An F atom (bonded to Mo; 3.0 Å above the adsorbate-free surface's top heavy atom) of intact adsorbed MoF6 on bare CoSi<sub>2</sub>(111) slab whose topmost trilayer is Si–Co–Si (0.91 nm⁻² coverage) was studied in r²SCAN+rVV10 (remark: partly dissociated, with a bond stretched by over 18%; at best metastable, as a reacted form is lower), where its bond distance R(F–Mo) equals 1.85 Å.